{"formula": "Ni3B4(150) slab", "sg": "Immm", "case": "non-spin-polarized", "xc": "GGA-PBEsol", "E_vac − EF [eV]": 5.15}
{"formula": "Ta2Hf5C6O2(0001) slab", "sg": "R-3m", "xc": "r²SCAN", "E_vac − EF [eV]": 5.09}
{"formula": "ZrAlTe2(0001) slab", "sg": "P-3m1", "xc": "r²SCAN", "E_vac − EF [eV]": 4.32}
{"formula": "TiReB3", "sg": "Cmcm", "case": "(010) surface", "xc": "GGA-PBEsol", "E_vac − EF [eV]": 4.72}
{"formula": "Al2PtIr3Zr2Ba(001) slab", "sg": "P4/nmm", "xc": "r²SCAN", "E_vac − EF [eV]": 1.85}
{"formula": "Al3CrZr2(21-31) slab", "sg": "R-3m", "xc": "r²SCAN", "E_vac − EF [eV]": 3.80}
{"formula": "AlHg2Pd2(170) slab", "sg": "Cmmm", "xc": "r²SCAN", "E_vac − EF [eV]": 4.49}
{"formula": "Ti4Be2C5", "sg": "P-3m1", "case": "(01-14) surface", "xc": "r²SCAN", "E_vac − EF [eV]": 4.50}
{"formula": "Lu3AlN", "sg": "Pm-3m", "case": "(210) surface", "xc": "r²SCAN", "E_vac − EF [eV]": 3.41}
{"formula": "ZnPt2(001) slab", "sg": "Pmma", "xc": "r²SCAN", "E_vac − EF [eV]": 5.22}
{"formula": "Ta2S3", "sg": "P21/m", "case": "(10-1) surface", "xc": "r²SCAN", "E_vac − EF [eV]": 4.56}
{"formula": "SrCu6In6", "sg": "Immm", "case": "(100) surface", "xc": "r²SCAN", "E_vac − EF [eV]": 3.75}
{"formula": "AlPt8(311) slab", "sg": "C2/m", "xc": "r²SCAN", "E_vac − EF [eV]": 5.53}
{"formula": "RuV2(213) slab", "sg": "I4/mmm", "xc": "r²SCAN", "E_vac − EF [eV]": 4.16}
{"formula": "InNiLa(10-10) slab", "sg": "P-62m", "case": "non-spin-polarized", "xc": "r²SCAN", "E_vac − EF [eV]": 2.76}
{"formula": "Cu4Ac3Ge4(121) slab", "sg": "Immm", "xc": "r²SCAN", "E_vac − EF [eV]": 3.42}
{"formula": "Zn5Pt2Sr5(10-2) slab", "sg": "C2/m", "xc": "r²SCAN", "E_vac − EF [eV]": 2.83}
{"formula": "Ru2MnV4Ti(104) slab", "sg": "P4/mmm", "xc": "r²SCAN", "E_vac − EF [eV]": 4.54}
{"formula": "Heusler Pd2LiSi(210) slab", "xc": "r²SCAN", "E_vac − EF [eV]": 3.85}
{"formula": "GaCoCe(31-1) slab", "sg": "C2/m", "case": "non-spin-polarized", "xc": "GGA-PBEsol", "E_vac − EF [eV]": 3.37}
{"formula": "Hf2W3Ru", "sg": "R-3m", "case": "(11-23) surface", "xc": "r²SCAN", "E_vac − EF [eV]": 4.08}
{"formula": "GaNiSb(210) slab", "sg": "F-43m", "case": "non-spin-polarized", "xc": "r²SCAN", "E_vac − EF [eV]": 4.55}
{"formula": "hcp Zn(0001) slab", "xc": "r²SCAN", "E_vac − EF [eV]": 4.11, "measured": "work function 4.26 eV ((0001) face, photoelectric)"}
{"formula": "V3B4(015) slab", "sg": "Immm", "xc": "r²SCAN", "E_vac − EF [eV]": 4.73}
{"formula": "Be2CuPt(110) slab", "sg": "Fm-3m", "xc": "r²SCAN", "E_vac − EF [eV]": 5.04}
{"formula": "PtPdRu2(001) slab", "sg": "P2/m", "xc": "r²SCAN", "E_vac − EF [eV]": 5.09}
{"formula": "Pd5Ba(21-32) slab", "sg": "P6/mmm", "xc": "r²SCAN", "E_vac − EF [eV]": 3.81}
{"formula": "BaLa3Ga4", "sg": "Pmmm", "case": "(001) surface, another cut", "xc": "r²SCAN+rVV10", "E_vac − EF [eV]": 2.50}
{"formula": "Mo5N3(10-18) slab", "sg": "P63/mmc", "xc": "r²SCAN", "E_vac − EF [eV]": 4.18}
{"formula": "Pa2C", "sg": "P-3m1", "case": "(0001) surface", "xc": "r²SCAN", "E_vac − EF [eV]": 3.22}
{"formula": "Nb4CrS4(210) slab", "sg": "I4/m", "xc": "r²SCAN", "E_vac − EF [eV]": 3.65}
{"formula": "Ga4CuRh2(0001) slab", "sg": "R-3m", "xc": "r²SCAN", "E_vac − EF [eV]": 4.10}